a shorted capacitor of polar (Pca21) HfO2 (111) between Ru(0001) electrodes, 6 cation planes thick, hcp Ru strained to fit the film, abrupt single-domain model, polarization counted from cubic fluorite, with 1/2 O added and 1/2 H added for each outermost cation at its top interface, polarized toward the top interface by PBEsol on r²SCAN+rVV10 geometries (remark: not checked against measurements) → electric field across the film thickness (negative when opposing the polarisation) 1.2 MV/cm
N vacancy near the Si3N4/polar-Al0.25Ga0.75N interfaces, 5.0 Å into the amorphous Si3N4 from interface 1, the metal face, (0001), of Al0.25Ga0.75N against Si3N4, at a site bonded to 3 Si by HSE (remark: one site in one model; includes a wider rearrangement of the stack; this method missed its lab check) → U_eff = E(q+1) + E(q−1) − 2E(q) at q = 0 0.59 eV
monoclinic ZrO2, defect pair of chlorine on the oxygen site and hafnium on the zirconium site, charge 0, spin 1/2, on the O site with 3 Zr at a mean 2.09 Å, about C1 symmetry, nucleus: Zr with 7 O at 2.03 to 2.32 Å, 4.02 Å from the atom with the most spin by HSE (remark: hardly checked against measurements for such a metal; much of the isotropic part may be the PAW potential's error; the isotropic part is numerically unsure by about 3 MHz; the orbital term is left out, and may be large; the isotropic part lacks core polarization) → isotropic ⁹¹Zr HFCC 4.16 MHz
α-Al2O3, defect pair of zirconium on the aluminum site and zirconium on the aluminum site, charge -2, atom: O with 2 Al at 1.72 to 1.81 Å and 2 Zr at 2.11 to 2.13 Å, 2.1 Å from the defect by r²SCAN → ground-state q_Bader(O) -1.56 e, change in O Bader charge relative to the perfect crystal 0.11 e
a-In–Ga–Zn–O with cation ratio In:Ga:Zn = 4:1:1, In atom (bonded to 6 O; 2.92 Å from the defect) at an O vacancy with one H 2.6 Å away (charge -1; as H on metal; the missing O was bonded to 3 In and 1 Zn; the metals nearest to the vacant site are Ga at 1.7 Å, In at 1.7 Å, In at 2.5 Å, In at 2.9 Å and Zn at 3.2 Å) by r²SCAN (remark: such values missed their lab check, which had only other elements; a learned potential made the glass; metals trap two of the electrons, and in HSE06 such forms are almost never as stable as charge +1) → ¹¹⁵In NQCC (C_Q) 85 MHz, quadrupolar asymmetry 0.87
wurtzite AlN (P63mc, No. 186), defect pair of gallium on the aluminum site and the nitrogen self-interstitial, charge +1, Cs symmetry, local vibrational mode: the only one, mainly a stretch of N-N by r²SCAN → harmonic wavenumber shift Δν for ¹⁵N-for-¹⁴N substitution at the defect's nitrogen atom -25.9 1/cm, harmonic isotopic shift on substituting ¹⁵N for ¹⁴N at a site 1.27 Å from the defect's N -24.5 1/cm
substitutional defect Zn_Se in an unsupported 2H-WSe2 sheet one monolayer thick by HSE (remark: not checked against measurements) → E_form (neutral) w.r.t. hcp Zn and solid Se 3.59 eV
4H-SiC, defect pair of scandium on the silicon site and vanadium on the silicon site, in its lowest form at each charge by r²SCAN (remark: not checked against measurements) → relaxation volume ΔV_rel of the 0 charge state 11.5 Å³, rate of change of formation energy with (001) in-plane biaxial tensile strain at charge 0 -370 meV/%, strain sensitivity of the defect formation energy under [100] uniaxial tensile stress, signed minimum over orientations (q = 0) -153 meV/%, rate of change of the formation energy with uniaxial-stress tensile strain along [100], q = 0, highest value over orientations -137 meV/%